revPBE run on B2 W₀.₅Mo₀.₅, P4/mmm symmetry prior to optimization finished: bulk elastic modulus = 285 GPa
rev-vdW-DF2 run on WMoO6 in Imma, at 1.5 GPa (remark: doubtful: the gap is so narrow that the bands may be crossed or inverted) finished: computed minimum vertical band gap = 0.078 eV